{"compound": "W(110) (clean surface)", "system": "reaction ZrCp(NMe2)3 → C11H22N3Zr* + H* (by C-H scission; ZrCp(NMe2)3 = (cyclopentadienyl)tris(dimethylamido)zirconium) at a full inhibitor layer of (dimethylamino)trimethylsilane (bound by SiMe3(NMe2) → SiC5H14N* + ½ H2; 2.0 per nm²), surface cell area 1.48 nm²", "method": "optB88-vdW//r²SCAN+rVV10", "remark": "not checked against measurements; a product has no bond to the surface, and might desorb", "ΔEr for forming the adsorbed products from the non-interacting reactants [eV]": 0.11}